{"formula": "a free-standing (100) film of 4 cation layers cut from antipolar orthorhombic (Pbca) HfO2", "case": "indexed on a 10.0 × 5.2 × 5.0 Å cell, bare", "xc": "r2SCAN+rVV10", "remark": "not checked against measurements; it may have no barrier to the lower form; only metastable", "spacing between cation layers 1 and 2 (counted from the surface, mean of both faces) [Å]": 2.245, "spacing between cation layers 2 and 3 (counted from the surface, mean of both faces) [Å]": 2.698}
{"formula": "unsupported 10-cation-layer ZrO2 (111) slab cleaved from the monoclinic P21/c phase", "case": "bare", "xc": "r2SCAN+rVV10", "remark": "not checked against measurements", "spacing between cation layers 1 and 2 (counted from the surface, mean of both faces) [Å]": 2.833, "spacing between cation layers 2 and 3 (counted from the surface, mean of both faces) [Å]": 2.845, "spacing between cation layers 3 and 4 (counted from the surface, mean of both faces) [Å]": 2.843, "spacing between cation layers 4 and 5 (counted from the surface, mean of both faces) [Å]": 2.842, "spacing between cation layers 5 and 6 (counted from the surface, mean of both faces) [Å]": 2.842}